Calculated properties

Q: What does GFN1-xTB (tight binding) give for Mo1 S1 Se1 [#156] (biaxially strained by +1% in the (0001) plane) (remark: doubtful: it relaxed to a cell whose proportions differ from the given one's by over 8%)?
A: The calculated minimum direct band gap is 0.163 eV.